Calculated properties

Within harmonic transition-state theory on optB88-vdW//rev-vdW-DF2, the reaction N2H4* → 2 NH2* on Ru(0001) precovered with 1.3 PhEt per nm² (1.59 nm² cell, PhEt: ethylbenzene) (remark: the same calculation in rev-vdW-DF2 missed its lab check on clean surfaces' barriers) is found to have a base-10 logarithm of the forward reaction rate constant in s⁻¹ at 200 °C of 11.3, a base-10 logarithm of the forward reaction rate constant in s⁻¹ at 300 °C of 11.6, a base-10 logarithm of the forward reaction rate constant in s⁻¹ at 400 °C of 11.9 and a log10 of the reverse rate constant in s⁻¹ at 300 °C, per site at unit coverages of -4.4. Within harmonic transition-state theory on RPBE//rev-vdW-DF2, CH2CCHCCH* → CHCCHCCH* + H* on Mo(321) is found to have a base-10 logarithm of the forward reaction rate constant in s⁻¹ at 200 °C of 8.0, a base-10 logarithm of the forward reaction rate constant in s⁻¹ at 300 °C of 8.8, a base-10 logarithm of the forward reaction rate constant in s⁻¹ at 400 °C of 9.4, a log10 of the reverse rate constant in s⁻¹ at 300 °C, per site at unit coverages of 5.0 and a base-10 logarithm of the reactive sticking coefficient at 300 °C of 0.0.